Calculated properties

crystal  system  method  shortest bond length from Ce to the ligand's carbonyl O [Å]  longest bond length from Ce to the ligand's carbonyl O [Å]  Ce–O(hydroxo) bond length [Å]  r_min(Ce–O_water) [Å]  maximum Ce–O distance to coordinated water [Å]
[Ce(C5H7O2)(OH)(H2O)6]²⁺ dissolved in water  tricapped trigonal prismatic, singlet, ligand bound by 2 carbonyl O; ligand, in any protonation state: acetylacetonate  B3LYP-D4/C-PCM with no outer waters  2.272  2.359  2.109  2.532  2.633